DFT results

With DD-PBE0 on HSE06 geometries, we obtain for Sr on Hf's site next to a vacancy of O in monoclinic HfO2 (P21/c) (charge +1, spin 1/2, on the O site with 3 Hf at a mean 2.08 Å, about C1 symmetry, nucleus: O with 2 Hf at 2.06 to 2.21 Å and 1 Sr at 2.34 Å, with the most spin) (remark: this charge is never the stable one) an isotropic hyperfine parameter a for ¹⁷O of -53.4 MHz, a ¹⁷O dipolar hyperfine coupling T (A∥ = a$_{iso}$ + 2T) of -106 MHz, a ¹⁷O quadrupolar coupling constant C$_{Q}$ of -12.6 MHz and a spin density integrated over the atom's Voronoi cell of 0.700 electrons. Calculations on the N$_\text{O}$–Zn$_\text{Ga}$ complex in beta-Ga$_{2}$O$_{3}$ (charge +3, spin 1/2, on the Ga site with 4 O at a mean 1.84 Å and the O site with 3 Ga at a mean 1.91 Å, about Cs symmetry, nucleus: O with 3 Ga at 1.78 to 1.99 Å, 4.22 Å from the atom with the most spin, mean of 2 alike) with r2SCAN on HSE06 geometries (remark: in a test radical the isotropic part was over 25% off the all-electron value) yield an isotropic hyperfine parameter a for ¹⁷O of -3.08 MHz and a ¹⁷O dipolar hyperfine coupling T (A∥ = a$_{iso}$ + 2T) of -1.17 MHz. Calculations on the Zn$_\text{Hf}$ defect in HfSiO$_{4}$ (I4$_{1}$/amd) (charge -1, spin 1/2, about Cs symmetry, nucleus: O with 1 Si at 1.67 Å and 1 Hf at 2.16 Å, with the most spin) with PBEsol on HSE06 geometries (remark: this charge is never the stable one) yield an isotropic hyperfine parameter a for ¹⁷O of -21.4 MHz, a ¹⁷O dipolar hyperfine coupling T (A∥ = a$_{iso}$ + 2T) of -73.6 MHz, a ¹⁷O quadrupolar coupling constant C$_{Q}$ of -7.19 MHz and a spin density integrated over the atom's Voronoi cell of 0.482 electrons. Calculations on the La$_\text{Zr}$–H$_\text{i}$ complex in ZrSiO$_{4}$ (I4$_{1}$/amd) (charge +2, spin 1, about C1 symmetry, nucleus: O with 1 Si at 1.60 Å, 1 Zr at 2.17 Å and 1 La at 2.41 Å, 2.33 Å from the atom with the most spin) with r2SCAN on HSE06 geometries (remark: the defect's images may have set the spin's place; in a test radical the isotropic part was over 25% off the all-electron value) yield an isotropic hyperfine parameter a for ¹⁷O of -10.2 MHz and a ¹⁷O dipolar hyperfine coupling T (A∥ = a$_{iso}$ + 2T) of -16.0 MHz.